DFT results

## grossite Al<sub>4</sub>CaO<sub>7</sub>
r²SCAN results
calculated bandgap: 4.77 eV

## MgCu<sub>2</sub>GeTe<sub>4</sub> (I-4)
r2SCAN+rVV10 results
calculated bandgap: 0.16 eV

## BaPbB<sub>2</sub>O<sub>6</sub> (R-3)
HSE06+D3 results
calculated bandgap: 3.85 eV

## Li<sub>19</sub>Na<sub>9</sub>Si<sub>7</sub>O<sub>28</sub> (P1)
r²SCAN results
calculated bandgap: 4.48 eV

## GaCu<sub>5</sub> (P-62m)
r²SCAN results
calculated bandgap: 0.00 eV

## triclinic H1 In1 O5 Se1 (#2)
HSE06 results
calculated bandgap: 4.70 eV

## Rh6AgGe3Sb (P-6m2)
PBE results
calculated bandgap: 0.00 eV

## alpha-KHF2 (I4/mcm)
HSE06 results
calculated bandgap: 9.53 eV

## InSbO<sub>4</sub> (P-42<sub>1</sub>m)
HSE06 results
calculated bandgap: 2.26 eV

## Mg<sub>2</sub>NaCsH<sub>6</sub> (Fm-3m)
HSE06 results
calculated bandgap: 3.34 eV

## K3BiAs6Se12 (P-3)
HSE06 results
calculated bandgap: 2.08 eV

## Ga<sub>2</sub>Ti<sub>2</sub>C (R-3m)
r²SCAN results
calculated bandgap: 0.00 eV

## Ca<sub>2</sub>SrSb<sub>2</sub> (P-3m1)
HSE06 results
calculated bandgap: 1.77 eV

## IrF3 (C2/m)
HSE06 results
calculated bandgap: 3.71 eV

## HfZrSb2 (P21)
r²SCAN results
calculated bandgap: 0.00 eV

## Ga<sub>2</sub>BaO<sub>4</sub> (P6<sub>3</sub>22)
HSE06 results
calculated bandgap: 4.81 eV

## PtLaSi<sub>3</sub> (P4/nmm)
r²SCAN results
calculated bandgap: 0.00 eV

## Mg<sub>2</sub>SiS<sub>4</sub> (Fd-3m)
r2SCAN+rVV10 results
calculated bandgap: 1.71 eV

## Hg3O2Cl2 (P21/c)
HSE06 results
calculated bandgap: 1.34 eV

## rock salt PaC
PBE results
calculated bandgap: 0.00 eV

## Nb<sub>2</sub>MgBa<sub>3</sub>O<sub>9</sub> (P-3m1)
DD-r2SCANH with spin-orbit coupling results
calculated bandgap: 5.10 eV

## SnAgY (P6<sub>3</sub>mc)
r²SCAN results
calculated bandgap: 0.00 eV

## CsSb<sub>2</sub>F<sub>7</sub> (C2/c)
r²SCAN results
calculated bandgap: 4.84 eV

## SnCuNi<sub>3</sub>Tb (R3m)
r²SCAN results
remark: 4f levels left out
calculated bandgap: 0.00 eV